DFT results

Q: What does r2SCAN + one-dimensional multiphonon theory with HSE06 coupling give for Au at a substitutional site (Au(Ge)) in diamond-cubic Ge (net spin 0 μB at charge +1 and 1 μB at charge 0) (remark: the spin is unsure; the carrier changes its orbital on the way; depends on the cell's size; from an extrapolated curve; such values missed their lab check badly, and real capture can be far faster)?
A: The direct multiphonon capture cross-section at 300 K (hole capture at charge 0) is 6.4e-14 cm².

Q: What does a mean-field microkinetic model on RPBE//rev-vdW-DF2 (worse than guessing on published processes) give for thermal ALD of Mo on Mo(110) from MoHCp(CO)3, then NH3 (doses: 10 Pa for 2 s then 100 Pa for 10 s, with 5 s purges) (remark: this model missed its lab check; the model has no sink for the precursor's carbon, so any that stays limits growth; no growth of Mo, with solid C favoured; that may be false, as this functional puts deposition too far uphill)?
A: The net Mo growth per cycle (200 °C) is 0.00 atoms/nm² and the net Mo growth per cycle (400 °C) is 0.00 atoms/nm².

Task: estimate the r2SCAN-D4/SMD//B3LYP-D4 result for the aqueous cleavage of the Hf-N bond of Hf(OH)3-NH2 (a cluster model of the oxidised surface of a nitride of Hf) by HF with H3O⁺ (3 further explicit waters, etchant at 1 mol/L, its parts already together, a path on which the metal first binds the new group) (remark: this method missed its lab check; the metal has fewer neighbors than in many solids, so may react far more easily than its film; the metal may hold too few waters; ωB97M-V's barriers on metals are below measured ones).
Answer: Gibbs energy barrier at 25 °C (largest rise from the reactants or any minimum reached first) 50.3 kJ/mol and log10 of the Eyring rate per bond in s⁻¹ (25 °C, 1 mol/L of preassociated etchant) 4.0

Q: What does r2SCAN on HSE06 geometries give for an In-vacancy complex (In(Si)–V(Si)) in c-Si (charge 0, spin 1/2, about C2h symmetry, nucleus: In with 6 Si at 2.85 to 2.87 Å, part of the defect, 2.85 Å from the atom with the most spin) (remark: sensitive to the k-mesh)?
A: The net spin on the atom (in its Voronoi cell) is -0.012 electrons.

Task: estimate the PBEsol on HSE06 geometries result for interstitial Ti in 4H-SiC (P63mc) (4H polytype, charge +2, spin 1, about C3v symmetry, nucleus: Si with 4 C at 1.88 Å, 3.95 Å from the atom with the most spin, mean of 3 alike) (remark: the isotropic part lacks core polarization).
Answer: isotropic ²⁹Si hyperfine coupling a 2.98 MHz and axial ²⁹Si hyperfine coupling b (A∥ = a + 2b) 0.16 MHz

Task: estimate the HSE result for Se on O's site in InGaZnO4 (P2/m) (Ga and Zn ordered in rows, charge +3, spin 1/2, on the O site with 1 Ga and 3 In at a mean 2.15 Å, about C1 symmetry, nucleus: O with 1 Zn at 2.00 Å, 2 In at 2.18 to 2.19 Å and 1 Se at 2.28 Å, 2.28 Å from the atom with the most spin) (remark: this charge is never the stable one).
Answer: principal ¹⁷O hyperfine value (smallest in size) -59.2 MHz, principal ¹⁷O hyperfine value (middle in size) -60.1 MHz, principal ¹⁷O hyperfine value (largest in size) -216 MHz and core-polarization part of the isotropic ¹⁷O hyperfine coupling 45.0 MHz

Q: What does r2SCAN+rVV10 give for the reaction toluidine → C7H8N* + H* (by N-H scission; toluidine = p-toluidine) on bare copper(111) (0.88 nm² cell)?
A: The N-H distance at the transition state (a bond that the reaction breaks) is 1.63 Å and the lower bound on the transition state's imaginary frequency is 1066 cm-1.

Task: estimate the ωB97M-V/SMD//B3LYP-D4 result for Si–Ge bond cleavage in SiH3-GeH3 (a cluster model of SiGe) by HF in aqueous solution (3 further explicit waters, etchant at 1 mol/L, associative path) (remark: this method missed its lab check; ωB97M-V's barriers for Ge and SiGe are far above those from measured etch rates).
Answer: gas-phase electronic part of the Gibbs energy barrier at 25 °C 153.1 kJ/mol, continuum solvation part of the Gibbs energy barrier at 25 °C -96.3 kJ/mol, zero-point part of the Gibbs energy barrier at 25 °C -8.0 kJ/mol, thermal enthalpy part of the Gibbs energy barrier at 25 °C 4.6 kJ/mol and entropic (-TΔS) part of the Gibbs energy barrier at 25 °C 31.7 kJ/mol

Q: What does ωB97M-V//r2SCAN+rVV10 give for the reaction O-[C4H12NSi]* + Hf(NMe2)4 → O-Hf(NMe2)3* + [C4H12NSi]NMe2 (Hf(NMe2)4 = tetrakis(dimethylamido)hafnium) at a full inhibitor layer of bis(dimethylamino)dimethylsilane (bound by SiMe2(NMe2)2 + H* → SiC4H12N* + C2H7N; 1.8 per nm²), less one molecule per cell, on a-Al2O3 (7.2 OH/nm²) (1.11 nm² cell) (remark: not checked against measurements; one patch of a glass that a learned potential made; the slab has a lower form)?
A: The reaction energy (from the separated reactants to the adsorbed products) is -0.48 eV and the reaction energy (from the separated reactants to the separated products) is -0.09 eV.

Task: estimate the HSE06 (relaxed in HSE06) result for the O-site F dopant in amorphous InGaZnO (In/Ga/Zn = 2/2/1) (mean over sites, Fermi level at the conduction band minimum, against ½F2 and ½O2) (remark: a learned potential made the glass; not checked against measurements; some sites trap no further electrons).
Answer: formation energy (charge +1) -0.93 eV

Task: estimate the r2SCAN+rVV10 result for the reaction MoO2Br2 → MoO2Br* + Br* at a full inhibitor layer of acetylacetone (enol) (bound by Hacac → C5H7O2* + ½ H2; 3.4 per nm²) on TiN (100), bare (1.78 nm² cell) (remark: not checked against measurements).
Answer: reaction energy (from the separated reactants to the adsorbed products) -0.82 eV

Q: What does ωB97M-V without VV10//ωB97X-D3(BJ) give for gaseous RuH2(CO)2 (name: dicarbonyldihydridoruthenium) (remark: not checked against measurements)?
A: The mean static electronic polarizability is 10.5 Å³.